DFT results

Q: What does PBEsol+D3(BJ) give for theta-Al2O3(001) surface (C2/m) (film thickness 10.9 Å) (remark: doubtful: it includes the strain energy of another functional's geometry)?
A: The γ_surf is 2.10 J/m2.
Experimentally, Al2O3 (phase not stated) has a mean surface energy of 0.905 J/m² (polycrystal).

Q: What does DFT-PBEsol give for the (100) surface of Zr3SiO (Cmcm) (5.2 Å film)?
A: The γ_surf is 2.08 J/m2.

Task: estimate the vdW-DF3-opt2 result for Zn2Ba3Ge4(110) surface (C2/m) (film thickness 8.2 Å) (remark: doubtful: it includes the strain energy of another functional's geometry).
Answer: γ_surf 0.77 J/m2

Q: What does DFT-r2SCAN give for Cu8Si(100) surface (I4/mmm) (film thickness 7.5 Å)?
A: The γ_surf is 1.70 J/m2.

Task: estimate the DFT-PBEsol result for the (110) surface of VCo3Ga2 (P4/mmm) (7.6 Å film).
Answer: γ_surf 2.22 J/m2

Task: estimate the MACE-MPA-0 (machine-learned potential) result for ScAsTe(010) surface (Pnma) (film thickness 3.9 Å).
Answer: γ_surf 0.42 J/m2

Task: estimate the DFT (LDA) result for monoclinic SnCsCl3(001) surface (film thickness 15.3 Å) (remark: doubtful: it includes the strain energy of another functional's geometry).
Answer: γ_surf 0.15 J/m2

Q: What does DFT (LDA) give for the (10-10) surface of SrAl (P63/mmc) (11.6 Å film) (remark: doubtful: it includes the strain energy of another functional's geometry)?
A: The γ_surf is 0.85 J/m2.

Q: What does DFT-PBEsol give for the (010) surface of Ca2CrNbO6 (P21/c) (11.0 Å film) (remark: not the ground state)?
A: The γ_surf is 1.41 J/m2.

Task: estimate the DFT-r2SCAN result for AgSrBa2(100) surface (Pnma) (film thickness 4.2 Å).
Answer: γ_surf 0.42 J/m2

Q: What does N12 give for PtZrSi(10-10) surface (P-62m) (film thickness 20.8 Å) (remark: doubtful: it includes the strain energy of another functional's geometry)?
A: The γ_surf is 2.40 J/m2.

Task: estimate the BEEF-vdW result for the (100) surface of ZrNi2Cu (I4/mmm) (5.7 Å film) (remark: doubtful: it includes the strain energy of another functional's geometry).
Answer: γ_surf 1.92 J/m2